DFT results

r2SCAN predicts that one Ni atom inserted into a silicon-rich a-SiN:H network containing 13% hydrogen (net charge -1, Fermi energy at midgap, cell average over ground-state sites) (remark: not checked against measurements; the glass is a bond-switching model; charge or spin leaves the guest in some cells) has a dissolution energy relative to bulk Ni of 1.38 eV and an E_sol vs. isolated Ni atom of -3.21 eV.

r2SCAN gives N on S's site in 2H-WS2 (P63/mmc) (net spin 1 μB at charge 0 and 0 μB at charge -1) (remark: depends on the cell's size; this method missed its lab check) an ε(0/−) − Ev of 0.11 eV and an Ec − ε(0/−) of 0.98 eV.

harmonic transition-state theory on optB88-vdW//rev-vdW-DF2 gives MoO2F2* + Si* → MoO2F* + SiF* on Mo(110) (10.7 Si/nm² precoverage) (periodic surface cell of 1.12 square nanometres) (remark: the same calculation in rev-vdW-DF2 missed its lab check on clean surfaces' barriers; the surface itself rearranges; an adsorbed state may be short-lived; may be too fast, as any rise to the separated fragments isn't counted) a log10(kf/s⁻¹) at 200 °C, per site at unit coverages of 7.3, a log10(kf/s⁻¹) at 300 °C, per site at unit coverages of 8.2 and a log10(kf/s⁻¹) at 400 °C, per site at unit coverages of 8.9.

LAK on r2SCAN geometries predicts that a Ga atom (bonded to 5 O; 3.77 Å from the defect) at interstitial H (charge -1; as H on metal; nearest metals Zn at 1.7 Å, Zn at 2.0 Å, In at 2.4 Å, In at 2.8 Å and Ga at 3.6 Å) in amorphous phase of In-Ga-Zn-O with 2:3:1 cation stoichiometry (remark: such values missed their lab check; a learned potential made the glass; usually not the lowest form at this charge; includes a lasting rearrangement of the glass) has a ⁷¹Ga quadrupole coupling constant (C_Q) of -12.8 MHz.

rev-vdW-DF2 predicts that the reaction cyclo[C(CHO)CHCHCHCH]* + O* → cyclo[C(CO)CHCHCHCH]* + OH* on Pt(111) (remark: not checked against measurements) has a ΔE_rxn (species adsorbed separately) of -0.43 eV.

ωB97M-V/C-PCM//B3LYP-D4 gives neutral aqueous hydrolysis of Si(CH3)2(NH2)–NHSiH3 (a cluster mimicking SiCN) at the Si–N bond (3 additional explicit water molecules, pure water, associative mechanism) (remark: this method missed its lab check) a complexation free energy at 25 °C (reactant complex minus separated reactants) of 23.7 kJ/mol, a ΔGIM relative to the sum of the isolated reactants (adduct intermediate, T = 25 °C) of 13.1 kJ/mol, a Gibbs energy change from the separated reactants to transition state 2 (Si–N bond scission accompanied by 2 hydrogen transfers) at 25 °C of 54.4 kJ/mol and a product-complex free energy at 25 °C, referenced to the free reactants of -12.4 kJ/mol.

r2SCAN+rVV10 with HSE06 band edges predicts that a substitutional I impurity at the S site in ordered GeSe0.75S0.25 (P-1) (ordered compound, μi set to the pure elements) (remark: not converged with the cell's size; not checked against measurements) has a defect formation energy E^f for a mid-gap Fermi level of 1.09 eV and a ground-state defect charge for EF − EV = Eg/2 of 1 e.

PBEsol predicts that the band of the Si-O stretch of OH bonded to Hf and Si (one mode per cell) at the reacting site before the step O-HfCl3* + H2 → O-HfHCl2* + HCl (earlier: HfCl4 binds at O-H and loses Cl as HCl) on α-cristobalite SiO2(101) with a single-silanol density of 4.9 nm⁻² (slab model with a cell area of 1.6 nm²) (remark: not checked against measurements; less sure, as it couples to atoms that were held) has an IR intensity per cell from the dynamic dipole normal to the surface of 31 km/mol.

r2SCAN ΔSCF predicts that an In atom (with a share of the trapped electrons; neighbours O at 2.11, 2.14, 2.29, 2.37 and 2.38 Å; nearest metal In at 2.89 Å; 1.94 Å from the defect) at an O vacancy (charge 0; the missing O was bonded to 3 In; nearest metals In at 1.6 Å, In at 1.9 Å, In at 2.3 Å, In at 3.3 Å and In at 3.5 Å) in amorphous In-Ga oxide (In:Ga = 2:1) (remark: not checked against measurements; a learned potential made the glass) has an In 3d BE shift vs. mean In BE of the defect-free film of -0.42 eV.

r2SCAN gives Li on Ga's site next to Mg on Ga's site in wurtzite GaN (P63mc) (net spin 2 μB at charge -1 and 1 μB at charge -2) (remark: the pair isn't bound at some charges; such energies were too low in their lab check) a vertical PL energy, conduction band electron captured by the defect at q = -1 of 1.54 eV, a Franck-Condon photoionization energy for electron release from charge -2 of 1.99 eV, a vertical luminescence energy for valence-band hole capture, initial defect charge -2 of 0.37 eV and a vertical absorption energy for exciting a valence band electron to the defect at charge -1 of 0.82 eV.

r2SCAN-D4//ωB97X-D3(BJ) predicts that gas-phase ligand exchange between Nb(CH3)3Cl2 and Zn(C2H5)2 to form Nb(C2H5)(CH3)2Cl2 and Zn(C2H5)(CH3) (remark: not checked against measurements; a lower saddle may exist) has a ΔH‡(298 K) relative to separated reactants on the singlet surface of 19.4 kJ/mol.

r2SCAN+rVV10 gives an O atom (in a molecule with no bond to the surface; bonded to H and O; accepting an H bond from O, donating an H bond to O) of intact adsorbed H2O2 on hydroxyl-covered (0001) face of alpha-Al2O3 bearing 15.3 bridged OH groups per square nanometre (adsorbate coverage of 0.73 per nm²) an O-H bond distance of 1.01 Å, a bond distance R(O–O) of 1.45 Å, a H···acceptor distance of the hydrogen bond accepted from O of 2.05 Å, a H···A contact length of the donated hydrogen bond (A = O) of 1.58 Å and a height h above the top non-H atom of the adsorbate-free slab of 2.4 Å.

r2SCAN with half a core hole gives an O atom (neighbours Zn at 2.00 Å (which has 4 O), Zn at 2.05 Å (4 O), In at 2.20 Å (6 O), In at 2.22 Å (5 O)) in a-InZnO (In:Zn = 1:2) (quenched sample no. 7, free of defects, convolved with a 1 eV broadening function, energies calibrated on the observed peak of ZnO) (remark: not checked against measurements; a learned potential made the glass) an oxygen K-edge photoabsorption cross section at peak 1 of 3 of 1.17 Mb, an O K-edge XAS peak cross-section (peak 2 of 3) of 0.84 Mb and a photoabsorption cross-section σ at the 3rd of 3 O K-edge peaks of 0.76 Mb.

RPBE//rev-vdW-DF2 gives CCHCHC adsorbed on Rh(211) precovered with 16.9 O per nm² (1.07 nm² cell) (remark: the same calculation in rev-vdW-DF2 missed its lab check on clean surfaces; the surface itself rearranges; the layer rearranges into a higher form than its reference, and a lower one may exist; an adsorbed state may be short-lived; the layer has a lower arrangement that the search missed; may include a further rebuilding of the surface; the layer is metastable) a ΔE_form (ref. CH4(g) and H2(g)) of 7.87 eV and an adsorption energy difference from the bare surface (positive if weaker) of 2.59 eV.

r2SCAN+rVV10 gives (Ga, Y) co-doped layered hexagonal AlN with 12.5% Ga and 12.5% Y on the cation sites, layers held flat (fully relaxed, single Al36Ga6Y6N48 SQS) a cell volume normalised by the number of cation sites of 21.51 Å^3 and a ratio of lattice constants c/a of 1.280.

r2SCAN predicts that GaSb (space group F-43m) doped with 2.7×10²⁰ cm⁻³ Cd occupying 1.56% of the Ga sublattice (periodically repeated neutral impurity, at the pure host's r2SCAN+rVV10 lattice constants, SOC not included) (remark: not checked against measurements) has a host-core-aligned shift of the valence band maximum (VBM) with doping of 0.056 eV, a Bloch spectral weight of the VB edge of 96 %, a cadmium character of the valence band edge of 1.2 %, a shift of the conduction band minimum on doping, referenced to the host atomic cores of 0.030 eV, an unfolded weight at the conduction band edge Ec of 97 % and a Cd character at the bottom of the conduction band of 0.1 %.

r2SCAN+rVV10 predicts that a substrate-free ZrO2 film 8 cation layers thick, cut parallel to the (112) plane of the tetragonal P42/nmc crystal (orientation given in the axes of a 3.6 × 3.6 × 5.2 Å cell, both faces clean) (remark: not checked against measurements; it may have no barrier to the lower form; only metastable) has an excess energy over the most stable geometry identified for the same slab of 30 meV per cation.

r2SCAN gives an O atom (bonded to 1 In, 2 Ga and 1 Zn; 2.92 Å from the defect) at an O vacancy (charge +2; the missing O was bonded to 3 Ga; nearest metals Ga at 1.6 Å, Ga at 2.1 Å, Ga at 2.7 Å, Ga at 2.7 Å and In at 3.2 Å) in amorphous InGaZnO4 quenched at 3 K/ps (remark: such values missed their lab check; a learned potential made the glass; includes a lasting rearrangement of the glass) a ¹⁷O NMR quadrupolar coupling parameter C_Q of -2.44 MHz and an electric-field-gradient (EFG) asymmetry η of 0.81.

PBE0-D3(BJ)/SMD//B3LYP-D4 with 12 explicit outer waters predicts that the aqueous deprotonation reaction [Sc(C6H6O7)(H2O)4]⁺ → [Sc(C6H5O7)(H2O)4] + H⁺ (ligand, in any protonation state: citrate) (remark: the same calculation in ωB97M-V/SMD missed its lab check; the method's mean absolute error on like measurements is 2.2 log units) has an acid dissociation constant (pKa) at 25 °C of 1.2.

r2SCAN gives an O atom (bonded to 3 Ga; 3.83 Å from the defect) at an O vacancy holding one H (charge +1; as H on metal; the missing O was bonded to 3 Ga; nearest metals Ga at 2.0 Å, Ga at 2.0 Å, Ga at 2.2 Å, Ga at 3.1 Å and Ga at 3.3 Å) in amorphous Ga2O3 (remark: not checked against measurements; a learned potential made the glass; without the cell's charged background, about 0.2 eV higher per unit of positive charge; with the core hole its sign may differ) an O 1s BE shift (initial state only) vs. mean O BE of the defect-free film of 0.51 eV and a ΔEB(O 1s, initial state) with respect to the same site in the defect-free cell of 0.33 eV.

r2SCAN+rVV10 gives an adsorbed bismuth cluster of 2 atoms on clean TaC(100) (putative global minimum, unreacted with the surface) (remark: this method missed its lab check) a −E_form per atom of the adsorbed cluster, relative to isolated adatoms (positive = stable) of -0.16 eV, an energy required to detach a single atom from the cluster onto the bare surface as an isolated adatom of -0.32 eV and a binding energy per atom relative to free atoms (positive = bound) of 2.76 eV.

HSE06 on r2SCAN geometries gives a Zn atom (bonded to 4 O at 1.95 to 2.05 Å) in amorphous phase of In-Ga-Zn-O with 1:1:2 cation stoichiometry (quenched sample no. 8, free of defects) (remark: such values missed their lab check; a learned potential made the glass) a nuclear quadrupole coupling constant C_Q of ⁶⁷Zn of -21.2 MHz.

HISS predicts that a P interstitial in cubic InP (F-43m) (net magnetization 1 μB (q = 0), 0 μB (q = -1)) has a ΔQ (0/-1) of 8.17 amu^½ Å and a max. atomic displacement, 0/-1 of 0.44 Å.

collision-limit rate theory on ωB97M-V//ωB97X-D3(BJ) predicts that gas-phase ligand exchange between Sc(C2H5)Br2 and Zn(C2H5)2 to form Sc(C2H5)2Br and Zn(C2H5)Br (remark: not checked against measurements; no saddle was found, and the real rate may be far lower) has a decadic logarithm of an upper limit on the reaction rate constant in cm³ per molecule per second at 100 °C in the high-pressure limit of -16.4, a decadic logarithm of an upper limit on the reaction rate constant in cm³ per molecule per second at 200 °C in the high-pressure limit of -15.0, a decadic logarithm of an upper limit on the reaction rate constant in cm³ per molecule per second at 300 °C in the high-pressure limit of -14.1 and a decadic logarithm of an upper limit on the reaction rate constant in cm³ per molecule per second at 400 °C in the high-pressure limit of -13.4.